Within HSE03, Sr2GeS3 [C2/c, monoclinic] is found to have a calculated E_gap of 2.93 eV. Within PET-OMat-S (machine-learned potential), HgZn5 [P-62m, hexagonal] is found to have a ΔH_f of 0.07 eV/atom.